Calculated properties

Compound, Case, Functional, Remark, Log10 of the rate per molecule in s⁻¹ under 100 Pa of the co-reactant (200 °C), Log10 of the rate per molecule in s⁻¹ under 100 Pa of the co-reactant (300 °C), Log10 of the rate per molecule in s⁻¹ under 100 Pa of the co-reactant (400 °C)
gas-phase reaction IrCp(C2H4)2 + NH3 → Ir(NH2)(C2H4)2 + CpH, -, transition-state theory on ωB97M(2)//PBE0-D3(BJ), not checked against measurements; the saddle lies below the separated products; the barrier from the reactants' complex may be much higher, -18.4, -13.7, -11.4
the gas-phase reaction Ti(OMe)4 + H2 → TiH(OMe)3 + MeOH, -, transition-state theory on PBE0-D3(BJ), not checked against measurements; the saddle lies below the separated products, -10.8, -8.2, -6.4
the gas-phase reaction Hf(NMe2)4 + H2S → Hf(NMe2)3(SH) + HNMe2, -, transition-state theory on r2SCAN-D4//PBE0-D3(BJ), not checked against measurements; the reactants first form a complex; the barrier from the reactants' complex may be much higher, 3.1, 2.9, 2.8
gas-phase reaction SiCl4 + HF → SiFCl3 + HCl, -, transition-state theory on r2SCAN-D4//PBE0-D3(BJ), not checked against measurements; the barrier from the reactants' complex may be much higher, -8.1, -6.1, -4.7
the gas-phase reaction Zn(NEtMe)2 + H2S → Zn(NEtMe)(SH) + HNEtMe, -, transition-state theory on r2SCAN-D4//PBE0-D3(BJ), not checked against measurements; the reactants first form a complex; the barrier from the reactants' complex may be much higher, 4.5, 4.1, 3.8
gas-phase reaction TiBr4 + H2S → TiBr3(SH) + HBr, -, transition-state theory on ωB97M(2)//PBE0-D3(BJ), not checked against measurements; the barrier from the reactants' complex may be much higher, -7.6, -5.6, -4.2
the gas-phase reaction P(NMe2)3 + NH3 → P(NH2)(NMe2)2 + HNMe2, -, transition-state theory on ωB97M-V//PBE0-D3(BJ), not checked against measurements; the barrier from the reactants' complex may be much higher, -19.2, -15.5, -12.9
gas-phase reaction RuCp2 + H2 → RuCpH + CpH, -, transition-state theory on r2SCAN-D4//PBE0-D3(BJ), not checked against measurements; the saddle lies below the separated products; oxidative addition wasn't searched, -27.6, -20.8, -16.1
gas-phase reaction Si(OiPr)4 + NH3 → Si(NH2)(OiPr)3 + iPrOH, -, transition-state theory on PBE0-D3(BJ), not checked against measurements; the barrier from the reactants' complex may be much higher, -11.2, -8.9, -7.2
gas-phase reaction TiCp(NMe2)3 + H2O → Ti(NMe2)3(OH) + CpH, -, transition-state theory on ωB97M-V//PBE0-D3(BJ), not checked against measurements; the barrier from the reactants' complex may be much higher, -7.9, -6.1, -4.8
gas-phase reaction MoO2F2 + NH3 → MoO2F(NH2) + HF, -, transition-state theory on PBE0-D3(BJ), not checked against measurements; the saddle lies below the separated products; the barrier from the reactants' complex may be much higher, -1.6, -0.8, -0.3
gas-phase reaction Al(OMe)3 + NH3 → Al(NH2)(OMe)2 + MeOH, -, transition-state theory on ωB97M-V//PBE0-D3(BJ), not checked against measurements; the saddle lies below the separated products; the reactants first form a complex; the barrier from the reactants' complex may be much higher, 3.8, 4.6, 4.9
gas-phase reaction Co(iPr-amd)2 + NH3 → Co(NH2)(iPr-amd) + HiPr-amd, "iPr-amd: N,N'-diisopropylacetamidinato", transition-state theory on PBE0-D3(BJ), not checked against measurements; the saddle lies below the separated products; the reactants first form a complex; the barrier from the reactants' complex may be much higher, -0.8, 1.1, 2.5
the gas-phase reaction GeMe4 + HF → GeMe3F + CH4, -, transition-state theory on PBE0-D3(BJ), not checked against measurements; the barrier from the reactants' complex may be much higher, -12.0, -9.4, -7.5
gas-phase reaction Nb(NtBu)(NEt2)3 + H2 → Nb(NtBu)H(NEt2)2 + HNEt2, -, transition-state theory on r2SCAN-D4//PBE0-D3(BJ), not checked against measurements, -8.1, -6.1, -4.7
gas-phase reaction Si(nPr)Cl3 + NH3 → SiCl3(NH2) + C3H8, -, transition-state theory on r2SCAN-D4//PBE0-D3(BJ), not checked against measurements; the barrier from the reactants' complex may be much higher, -19.1, -15.4, -12.7